Simulation summary

SrCrF5 (space group C2/c) by r2SCAN+U -> constant-volume specific heat capacity at 298 K 0.626 J/g·K
tetragonal YMg2Pd5 (space group I4/mmm) by r2SCAN -> plasma energy ħω_p 4.5 eV, Fermi velocity v_F (rms) 0.67 ×10⁶ m/s, total DOS at the Fermi level (both spins) 0.28 per eV per atom, electron–phonon coupling constant λ 0.15, transport e-ph coupling strength (λ_tr) 0.15, energy below which phonons contribute 50% of the transport coupling constant λ_tr 14 meV
orthorhombic NH4Al(CO3)(OH)2 (ammonium aluminium carbonate hydroxide) (space group Pnma) by r2SCAN and r2SCAN+rVV10 -> high-frequency relative permittivity 2.46, ε_0 − ε_∞ 3.11, optical refractive index 1.57, Δn 0.131, reflectivity below the band gap 0.049, clamped-ion polarisability 8.58 Å³ per formula unit
FePt2O6 (space group P-31m), at 300 K by r2SCAN -> force from third-order IFCs as % of that from second-order IFCs at classical thermal displacements 13, four-phonon scattering as a percentage of all scattering of heat-carrying phonons 7, coherences' conductivity κ_C as a percentage of total lattice thermal conductivity 2
Ra2H2Te (space group I4/mmm), at 300 K by r2SCAN+rVV10 -> 50% quantile of the κ_L-weighted phonon frequency distribution for a 100 nm grain size 51 cm-1, 90% quantile of the κ_L-weighted phonon frequency distribution for a 100 nm grain size 80 cm-1
MgZn3Se4 (space group P-43m) by r2SCAN -> electron Fröhlich coupling constant 0.467, polaron binding energy E_pol (electron) 15 meV, polaron effective mass m*_p (electron) 0.16 m₀, α_h 1.07, E_b (hole polaron) 35 meV, m_pol (holes) 1.0 m₀
inverse spinel Zn2SnO4 (space group Imma), at 600 K by r2SCAN -> κ_lat 6.0 W/(m·K), phonon thermal conductivity of the isotopically pure crystal 6.0 W/(m·K), lattice thermal conductivity κ_L for 100 nm grains 3.9 W/(m·K), lattice thermal diffusivity 1.8 mm²/s, isochoric heat capacity Cv 3.35 MJ/(m³ K), heat-capacity-weighted phonon–phonon linewidth in per cent of frequency 4.8
orthorhombic AuP (space group Imma), at 300 K by r2SCAN -> heat-carrier mean free path (median) 66 nm, median group velocity of heat-carrying phonons 2.0 km/s, median τ_ph (heat carriers) 41 ps
orthorhombic Mg2TiSiN4 (space group Pmn2_1), at 300 K by r2SCAN -> heat-carrier mean free path (median) 150 nm, median group velocity of heat-carrying phonons 4.8 km/s, median τ_ph (heat carriers) 30 ps
cubic MoAl12 (space group Im-3) by r2SCAN (remark: without LO-TO splitting) -> top zone-centre optical mode 380 cm-1
monoclinic RbBa2(N3)5 (space group P2/c) by r2SCAN -> calculated VBM–CBM gap 4.27 eV
AsP2O7 (space group P1) by r2SCAN -> band center of the strongest IR absorption 986 cm-1, IR intensity of the most intense mode 1537 km/mol, total IR intensity 9507 km/mol, ω_LO,max 1330 cm-1